We ran DD-PBE0 on HSE06 geometries on an interstitial Co atom in baddeleyite-type HfO<sub>2</sub> (charge +3, spin 1, about Ci symmetry, nucleus: Co with 4 O at 1.82 to 1.84 Å and 2 Hf at 2.59 Å, part of the defect and with the most spin) (remark: transition-metal guests' couplings missed their lab check; the orbital term is left out, and may be large) and found that its isotropic hyperfine coupling constant of ⁵⁹Co is 78.2 MHz and its ⁵⁹Co dipolar hyperfine term A<sub>dip</sub> (A<sub>∥</sub> = A<sub>iso</sub> + 2A_dip) is -31.3 MHz.